Compound & Case & Theory & Remark & Impurity segregation energy with respect to a substitutional lattice site in bulk IrAl (negative if bound) [eV] \\
\hline
Si substituting for Ir at the Σ5 (310)[001] symmetric tilt grain boundary in CsCl-type IrAl & substituting on the most compressed Ir site, one solute atom per 0.85 nm² & DFT-r2SCAN & not checked against measurements & -0.59 \\